DFT results

Compound	Case	Theory	Remark	Isotropic S-33 hyperfine coupling of the atom with the most spin (charge state +5) [MHz]
V_O + S near the interface of a-Al2O3 on a-In3GaZn2O8	0.4 Å into the a-Al2O3 from interface 1	HSE06	one site in one model; the passivant doesn't stay bonded at the defect; its depth differs with its charge; this method missed its lab check	25.7